[r²SCAN+D3(BJ)] trigonal CsGeSbI₆ (P312) (remark: doubtful: it includes the strain energy of another functional's geometry): E_f = -0.89 eV per atom
[DFT-LDA] tetragonal ordered In₀.₆Ga₀.₄As (I4̄m2) (remark: doubtful: it includes the strain energy of another functional's geometry): E_f = -0.25 eV per atom
[DFT-LDA] rhombohedral Ga₄Al₃As₃Sb₄ (R3m) (remark: doubtful: it includes the strain energy of another functional's geometry): E_f = -0.21 eV per atom
[DFT-LDA] tetragonal CsCuC₂ (P4/mmm) (remark: doubtful: it includes the strain energy of another functional's geometry): E_f = 0.44 eV per atom
[MACE-MPA-0 (machine-learned potential)] CoPtAs (P4/nmm): E_f = -0.19 eV per atom
[GGA-PBEsol] W2GaC (P63/mmc): E_f = 0.02 eV per atom
[r²SCAN] hexagonal TlBr₂I (P6₃/mmc): E_f = -0.65 eV per atom
[r²SCAN] orthorhombic Ir₆ZnAl₅ (Cmmm): E_f = -0.97 eV per atom
[PET-OMAD-S (machine-learned potential)] tetragonal V₄Al₃ (I4/mmm): E_f = -0.15 eV per atom
[GGA-PBEsol] MoCo (R-3m) (remark: not the ground state): E_f = 0.26 eV per atom
[DFT-LDA] CuInOTe (P4/nmm) (remark: doubtful: it includes the strain energy of another functional's geometry): E_f = -0.71 eV per atom
[HSE] orthorhombic Sr₄Al₅Sn (Amm2): E_f = -0.31 eV per atom
[r²SCAN] cubic Fe₄Mn₈In₃Ga (Pm3̄m): E_f = 0.04 eV per atom
[GGA-PBEsol] cubic BaTiO3 (Pm-3m): E_f = -3.22 eV per atom; vs expt.: BaTiO3 (P4mm): formation enthalpy = -1659.8 kJ/mol (298 K)
[r²SCAN] tetragonal Co₂Pt₂PdNi (P4mm) (remark: doubtful: it includes the strain energy of another functional's geometry): E_f = -0.07 eV per atom
[MS-B86bl] tetragonal Ca₂Au₄Zn₃Ga (P4̄m2) (remark: doubtful: it includes the strain energy of another functional's geometry): E_f = -0.54 eV per atom
[r²SCAN] Zr2Si (P63/mmc): E_f = -0.64 eV per atom; vs expt.: Zr2Si (tetragonal, I4/mcm): formation enthalpy = -208.5 kJ/mol
[GGA-PBEsol] Rb2IrBr5 (P4/mmm): E_f = -1.11 eV per atom
[GGA-PBEsol] trigonal Ti₆In₂N (P3̄m1): E_f = -0.64 eV per atom
[r²SCAN+D3(BJ)] monoclinic HfGe₂SSe₅ (Cm): E_f = -0.59 eV per atom
[PET-MAD-S 1.6 (machine-learned potential)] monoclinic Mg₂CdZnTe₄ (Cm): E_f = -0.83 eV per atom
[HSE] rhombohedral RbK₄AgAs₂ (R3̄m): E_f = -0.40 eV per atom
[r²SCAN+rVV10] MoSn2Se3Te3 (P3m1): E_f = -0.23 eV per atom
[r²SCAN] rhombohedral NbSi₇C₃Ge₅ (R3m): E_f = 0.31 eV per atom
[r²SCAN] tetragonal K₂NaGeOF₅ (I4mm): E_f = -2.79 eV per atom
[r²SCAN] orthorhombic RhNi₃Ag₂ (Amm2): E_f = 0.28 eV per atom
[LAK] ScRuCuSn (F-43m): E_f = -0.32 eV per atom
[MS-PBEl] HfMoS2Te2 (P3m1) (remark: doubtful: it includes the strain energy of another functional's geometry): E_f = -0.66 eV per atom
[PET-OMat-S (machine-learned potential)] orthorhombic YSc₃Sb₃Te (Immm), Immm-type order, 50% pairs of dissimilar atoms: E_f = -1.04 eV per atom
[WC] tetragonal Mg₃BN₃ (P4/mmm): E_f = -1.04 eV per atom
[r²SCAN] orthorhombic RuPd₃Pt₂Si₃ (Amm2): E_f = -0.63 eV per atom
[rev-vdW-DF2] hexagonal Bi₂Si₃Se₉ (P6₃/m): E_f = -0.22 eV per atom